An O atom (of a hydroxyl; neighbours Ga at 1.90 Å (which has 3 O), Ga at 1.97 Å (5 O); H at 0.968 Å; 0.97 Å from the defect) at interstitial H (charge -1; as a hydroxyl; nearest metals Ga at 2.4 Å, Ga at 2.5 Å, Zn at 2.8 Å, Ga at 2.9 Å and Ga at 3.0 Å) in amorphous gallium zinc oxide with an atomic Ga:Zn ratio of 5:1 was studied in HSE06 on r2SCAN geometries (remark: such values missed their lab check; a learned potential made the glass; metals trap two of the electrons; includes a lasting rearrangement of the glass), where its quadrupole coupling C_Q of ¹⁷O equals -6.57 MHz and its field-gradient asymmetry η equals 0.79. Within DFT-r2SCAN, polar orthorhombic (Pca21) ZrO2 with Sc on 12.5% of the cation sites and compensating vacancies on 3.12% of the O sites ((001) film at 0% biaxial strain, one quasi-random Zr28Sc4O62 cell, single domain, axis 1 the long one and 3 along the polarization as counted from fluorite) (remark: not checked against measurements) is found to have a piezoelectric constant e31 of -0.08 C/m², a piezoelectric constant e32 of -1.54 C/m², a piezoelectric constant e15 of -0.01 C/m² and a piezoelectric constant e24 of 0.76 C/m². Within DFT-r2SCAN, Ti-for-Zr substitution in amorphous Zr41Si11N48 (site average) (remark: not checked against measurements; a learned potential made the glass) is found to have a substitution energy (against bulk Ti and bulk Zr) of 0.18 eV. Within PBEsol on r2SCAN geometries, vacancy-mediated Cd diffusion in TiN (titanium nitride) (Fm-3m) (substitutional on the Ti site, paired with a Ti vacancy, chemical potentials limited by the elemental phases or spontaneous vacancy formation, competing compounds neglected) (remark: the same calculation in r2SCAN missed its lab check; diffusion in real samples may be far faster) is found to have an activation energy of diffusion with equilibrium vacancies (Ti-rich) of 6.17 eV and an activation energy of diffusion with equilibrium vacancies (N-rich) of 3.64 eV. Within HSE06 on r2SCAN+rVV10 geometries, ZrO2 in the polar orthorhombic phase (space group Pca2_1, No. 29) with uncompensated V_O on 3.12% of O sites ((111) thin film, ε_biaxial = -2%, Zr32O62 supercell, coherent switching by interchange of the polar and spacer layers) is found to have a theoretical band gap (at the transition state) of 2.08 eV. the elementary step C2H4* + O* → CH2CH* + OH* on Ir(100) was studied in rev-vdW-DF2 (remark: this method missed its lab check), where its activation barrier from the separately adsorbed reactants equals 0.93 eV. one carbon atom introduced into the amorphous Mo2C structure (in one cell, at the highest saddle of the easiest endless path, with nearby atoms C 1.41, Mo 2.02, Mo 2.11, Mo 2.22, Mo 2.32, Mo 2.46 Å away) was studied in DFT-r2SCAN (remark: a learned potential made the glass), where its Bader charge of C equals -0.87 e, its rough partial volume of C equals 12.5 Å³ and its largest displacement of a host atom (one of C) equals 1.02 Å. Ga on Si's site next to N on O's site in α-quartz SiO2 (P3221) (in its lowest form at each charge) was studied in DFT-HSE06 (remark: not checked against measurements), where its relaxation volume (charge 0) equals 15.3 Å³. Within r2SCAN+rVV10//rev-vdW-DF2, CH2CHCH2-precovered Ru(0001) (2.9 CH2CHCH2 per nm²) with adsorbed OOH (simulation cell of 1.02 nm² in the surface plane) (remark: the same calculation in rev-vdW-DF2 missed its lab check on clean surfaces; an adsorbed state may be short-lived; a bond is so stretched that an adsorbate may be little more than its pieces; includes a transfer of charge that depends on the cell, and is probably overstated) is found to have a change in adsorption energy from the clean surface (positive if weaker) of 0.19 eV. gaseous Pt(C2Me2)(CO)2 (name: (2-butyne)dicarbonylplatinum) was studied in G0W0@ωB97X-D3(BJ)//ωB97X-D3(BJ) (remark: not checked against measurements), where its binding energy of occupied level 1 (counted from the highest, with levels of like energy grouped) equals 8.4 eV, its binding energy of occupied level 2 (counted from the highest, with levels of like energy grouped) equals 9.2 eV, its binding energy of occupied level 3 (counted from the highest, with levels of like energy grouped) equals 9.2 eV, its binding energy of occupied level 4 (counted from the highest, with levels of like energy grouped) equals 9.6 eV, its binding energy of occupied level 5 (counted from the highest, with levels of like energy grouped) equals 10.2 eV and its binding energy of occupied level 6 (counted from the highest, with levels of like energy grouped) equals 11.3 eV. (2,4-dimethylpentadienyl)(ethylcyclopentadienyl)ruthenium adsorbed on bare Mo(110) (non-dissociative adsorption, θ = 0.89 nm⁻²) was studied in r2SCAN+rVV10 (remark: partly dissociated, with a bond stretched by over 18%), where its largest change in Ru-C bond length on adsorption equals 2.348 Å, its largest change in C-C bond length on adsorption equals 0.086 Å and its largest change in C-H bond length on adsorption equals 0.051 Å. A complex of Ga on the Ti site and a vacancy on the O sublattice in rutile titanium dioxide (charge 0, spin 1/2, about C1 symmetry, nucleus: O with 3 Ti at 1.84 to 2.02 Å, 2.02 Å from the atom with the most spin) was studied in r2SCAN on HSE06 geometries (remark: the defect's images may have set the spin's place; in a test radical the isotropic part was over 25% off the all-electron value), where its isotropic ¹⁷O hyperfine coupling a equals 4.02 MHz and its axial ¹⁷O hyperfine coupling b (A∥ = a + 2b) equals -2.16 MHz.